Simulation summary

| Compound | Space group | Case | Method | Remark | Result |
|---|---|---|---|---|---|
| hexagonal AlCuZr | #194 | in the TiCuAl lattice | DFT (r2SCAN) | - | density of states within about 0.2 eV of the Fermi level 0.689 states/eV per atom; Drude plasma energy (mean over directions) 5.258 eV; Drude plasma energy (in the basal plane) 3.019 eV; Drude plasma energy (along c) 8.043 eV; resistivity times mean free path, ρλ (mean over directions) 8.807 10⁻¹⁶ Ω m²; resistivity times mean free path, ρλ (in the basal plane) 25.08 10⁻¹⁶ Ω m² |
| trigonal Sc2C (discandium carbide) | #164 | +1% biaxial strain parallel to (0001), zero out-of-plane strain | DFT (PBEsol) | without LO-TO splitting | highest zone-center phonon 460 cm-1 |